InLa5 (P-62m)
functional: r2SCAN
interband ε2 at 0.5 eV: 116
interband ε2 at 0.75 eV: 74
interband ε2 at 1 eV: 57
interband ε2 at 1.25 eV: 48
interband ε2 at 1.5 eV: 36
interband ε2 at 2 eV: 25

MgBiS2Cl (C2/m)
functional: r2SCAN
DOS-weighted average of E − E_VBM over occupied Cl 3p states: -2.36 eV

GaRu5Sc4 (P4/mmm)
functional: r2SCAN
unscreened plasma frequency: 5.88 eV
RMS Fermi velocity: 4.85 ×10⁵ m/s
λ × ρ0: 8.48 ×10⁻¹⁶ Ω m²
min. plasma freq.: 4.41 eV
Drude plasma energy (maximum over directions): 6.49 eV
ρ × λ (best axis): 7.11 ×10⁻¹⁶ Ω m²

RbKAs3 (Fmmm)
functional: r²SCAN+rVV10
As–As nearest-neighbor distance: 2.39 angstrom
shortest K–As bond length: 3.45 angstrom
shortest Rb–As bond length: 3.59 angstrom

La12Ni5Zn (Immm)
functional: r2SCAN
bulk resistivity times mean free path along the axis where the product is largest: 32.9 ×10⁻¹⁶ Ω m²

Sn4AuSb5 (I4/mmm)
functional: r²SCAN+rVV10
cell volume per atom: 27.2 Å³/atom

AlIr2LaB (Cmcm)
functional: r2SCAN
bulk resistivity times mean free path along the axis where the product is largest: 33.3 ×10⁻¹⁶ Ω m²

Ag5Al2 (C2/c)
functional: r2SCAN
44 component of the elastic stiffness tensor in Voigt notation: 28.6 GPa
55 component of the elastic stiffness tensor in Voigt notation: 43.0 GPa
66 component of the elastic stiffness tensor in Voigt notation: 30.7 GPa
15 component of the elastic stiffness tensor in Voigt notation: 7.8 GPa
25 component of the elastic stiffness tensor in Voigt notation: -8.0 GPa
35 component of the elastic stiffness tensor in Voigt notation: 9.5 GPa

HoDyTl2Se4 (P2/m)
functional: r²SCAN+rVV10
electron effective mass m*: 0.80 m_e

GaNiHf (P-62m)
functional: r2SCAN
real permittivity ε′ at 633 nm: 13
imaginary part of the dielectric function at 633 nm: 26

In5RhYb (P4/mmm)
functional: r2SCAN
shear modulus μ: 38.6 GPa
elastic modulus (E): 98.1 GPa
Poisson's coefficient ν: 0.27
density ρ: 8.87 g/cm³
inverse volume compressibility: 71.6 GPa
A^U: 0.11

Cu3Rb2F8 (C2/m)
functional: r²SCAN+U
occupation n_4p per Rb atom: 6.0
DOS-weighted average of E − E_VBM over occupied Rb 4p states: -8.08 eV
occupation n_3d per Cu atom: 9.1
DOS-weighted average of E − E_VBM over occupied Cu 3d states: -2.90 eV
occupation n_2p per F atom: 5.7
DOS-weighted average of E − E_VBM over occupied F 2p states: -2.77 eV

Sr2Ni5Cu5 (Pmmm)
functional: r2SCAN
unscreened plasma frequency: 3.15 eV
RMS Fermi velocity: 3.60 ×10⁵ m/s
λ × ρ0: 19.3 ×10⁻¹⁶ Ω m²
min. plasma freq.: 2.53 eV
Drude plasma energy (maximum over directions): 3.79 eV
ρ × λ (best axis): 15.2 ×10⁻¹⁶ Ω m²

CrMnGeO6 (P42nm)
functional: r²SCAN+U
largest magnetic moment from the spin density integrated over an atomic sphere: 2.59 μ_B
energy difference E_non-AM − EAM between the most stable non-altermagnetic and altermagnetic orders: -24 meV per magnetic atom

CdCsP (P4/nmm)
functional: r²SCAN+rVV10 shifted to the HSE06 gap
ordinary index no at 589 nm (E ⊥ c): 3.34
index of refraction for c-polarized light (589 nm): 2.99

ScLiAs2O7 (C2)
functional: r2SCAN
hole eff. mass (b direction): 2.3 m_e
hole effective mass at 13° from the c* axis: 4.4 m_e
hole effective mass at 13° from the a axis: 8.8 m_e